Compound	System	Functional	Remark	Result
few-layer WS2 (5 layers, AbA CaC AcA CbC BcB stacking order)	anion positions in capital letters, lowest atomic plane first	rev-vdW-DF2	not checked against measurements	spacing between the facing atomic planes of layers 1 and 2 (from the bottom) 3.051 Å; spacing between the facing atomic planes of layers 2 and 3 (from the bottom) 3.056 Å; spacing between the facing atomic planes of layers 3 and 4 (from the bottom) 3.050 Å; spacing between the facing atomic planes of layers 4 and 5 (from the bottom) 3.056 Å
Sc-V co-doped m-ZrO2 (P21/c), 6.25 cat% Sc and 6.25 cat% V	relaxed lattice parameters and positions (zero stress), one Zr28Sc2V2O64 SQS, no configurational averaging	LDA	not checked against measurements	mean optical permittivity 5.64
hydroxylated wurtzite ZnO(0001), with 5.6 bridging OH per nm², after adsorbing 1.8 HCl per nm²	1.08 nm² cell	r2SCAN+rVV10	a rebuilt layer, which a real surface needn't reach; the polar slab has an unscreened field	highest occupied level of the slab (relative to vacuum) -5.70 eV; lowest unoccupied level of the slab (relative to vacuum) -4.02 eV
process MoCl4(g) + e⁻ → MoCl3(g) + Cl⁺(g) + 2e⁻	-	B2GP-PLYP-D3(BJ)//ωB97X-D3(BJ)	not checked against measurements	thermochemical threshold energy at 0 K 16.37 eV
heavily nitrogen-doped 4H-SiC (P6_3mc) with 1.56% silicon-site substitution (7.6×10²⁰ cm⁻³)	charge-neutral periodic doping, quasicubic site bonded to 4 carbon atoms, cell fixed to the undoped r2SCAN lattice, dopant site symmetry m, no spin-orbit interaction	LAK on r2SCAN geometries	not checked against measurements; another form is close in energy, and other methods may prefer it; the valence band edge is ill-defined	computed mean energy of the majority-spin impurity band in the gap (above the valence band edge) 1.05 eV; computed bottom of the majority-spin impurity band in the gap (above the valence band edge) 0.92 eV; computed top of the majority-spin impurity band in the gap (above the valence band edge) 1.11 eV; filling of the majority-spin impurity band in the gap 100 %; share on N of the majority-spin impurity band in the gap 35 %; share on N's neighbors of the majority-spin impurity band in the gap 33 %
subsurface interstitial N under the W(110) surface	1.8 N atoms/nm², most stable site 2.15 to 4.3 Å deep	rev-vdW-DF2	-	vibrational frequency of N in the fixed host (lowest of three modes) 386 cm⁻¹; vibrational frequency of N in the fixed host (middle of three modes) 405 cm⁻¹; vibrational frequency of N in the fixed host (highest of three modes) 881 cm⁻¹
amorphous Ta2O5 with 4.7 OH per nm²	reaction O-H* + MoCl5 → O-MoCl4* + HCl at a full inhibitor layer of bis(dimethylamino)dimethylsilane (bound by SiMe2(NMe2)2 + H* → SiC4H12N* + C2H7N; 3.1 per nm²), less one molecule per cell,, 1.27 nm² cell	rev-vdW-DF2//r2SCAN+rVV10	not checked against measurements; one patch of a glass that a learned potential made; other bonds change too; the slab has a lower form	reaction energy (from the separated reactants to the separated products) -0.74 eV
clean Cu(111) surface versus an a-TiO2 surface with 4.1 OH groups per nm²	initial uptake of HfCl4 after the inhibitor ethanol (100 Pa; a full layer wherever it stays), precursor supplied at 10 Pa	transition-state theory on optB88-vdW//r2SCAN+rVV10 (no better than guessing on published processes)	r2SCAN+rVV10 missed its lab check on sticking probabilities; first steps on ideal surfaces, not a film's selectivity; one patch of a glass that a learned potential made; the limits are for a further step that takes 1 s or no time; this approach missed its lab check on selectivity; uptake on TiO2 may be too low	lower limit of log10 of the uptake rate on Cu(111) over that on TiO2 (150 °C) -8.1; upper limit of log10 of the uptake rate on Cu(111) over that on TiO2 (150 °C) 0.0
ionizing electron–MoCl5(NH2) collision producing MoCl5 + NH2⁺ + 2e in the gas phase	-	ωB97M-V//ωB97X-D3(BJ)	not checked against measurements	thermochemical threshold energy at 0 K 12.34 eV
the aqueous conversion of [CrCl(OH)3(H2O)2]⁻ (octahedral, quartet) to [CrCl(OH)3(H2O)]⁻ (square pyramidal, quartet)	balanced by liquid water	LC-ωPBE-D3(BJ)/SMD//B3LYP-D4 with no outer waters	not checked against measurements	standard Gibbs energy change at 25 °C 13.6 kJ/mol
Hf(NH)Br2(a) → HfNBr2(a) + H(a) on HfN(100)-Hf/N	-	harmonic transition-state theory on optB88-vdW//rev-vdW-DF2	the same calculation in rev-vdW-DF2 missed its lab check on barriers; the program warned about an electronic state; the barrier may be too low, as DFT didn't follow the whole path	log10 of the forward rate constant in s⁻¹ (200 °C) 3.1; log10 of the forward rate constant in s⁻¹ (300 °C) 4.7; log10 of the forward rate constant in s⁻¹ (400 °C) 5.9; log10 of the backward rate constant in s⁻¹ (300 °C, per site at unit coverages) 3.5
underdense amorphous InGaZnO4 of density 5.24 g/cm³	O atom (bonded to 3 In; to 4 In without the defect; 3.00 Å from the defect) at an O vacancy holding one H (charge -1; as H on metal; the missing O was bonded to 2 In and 1 Ga; nearest metals In at 1.6 Å, In at 2.0 Å, In at 2.9 Å, In at 3.5 Å and Ga at 3.5 Å)	HSE06 on r2SCAN geometries	such values missed their lab check; a learned potential made the glass; metals trap two of the electrons, and in HSE06 such forms are almost never as stable as charge +1	quadrupole coupling C_Q of ¹⁷O 5.86 MHz
hydroxyl-terminated α-Al2O3(0001), 15.3 bridging OH per nm²	reaction O-H* + MoF6 → O-MoF5* + HF (first ligand exchange), 1.37 nm² slab cell	r2SCAN+rVV10	-	length of the new Mo-O bond in the product 1.76 Å
gaseous GeH3Et	name: ethylgermane	CCSD(T)//ωB97X-D3(BJ)	not checked against measurements	vertical ionization energy 10.64 eV; adiabatic ionization energy 9.54 eV
monoclinic (P21/c) HfO2 with Ti on 6.25% of the cation sites	clamped to the polar phase's (111) plane at +1% biaxial strain, in its own lowest orientation, one quasi-random Hf30Ti2O64 cell	LDA	not checked against measurements; the monoclinic phase is strongly distorted	computed band gap (counting any defect levels) 3.29 eV
amorphous Si3N4 with surface densities of 4.3 NH2 and 4.3 NH per nm²	reaction BuSH → SBu* + H* (by S-H scission, opening one of the surface's Si-N bonds; BuSH = butanethiol), 1.16 nm² supercell, gas pressure 10 Pa	transition-state theory on ωB97M-V//r2SCAN+rVV10	r2SCAN+rVV10 missed its lab check on sticking probabilities; its edge-sharing tetrahedra may be unusually reactive; one patch of a glass that a learned potential made; the slab has a lower form; with estimated vibrations	log10 of the rate constant of the reaction from the adsorbed state in s⁻¹ (250 °C) 3.9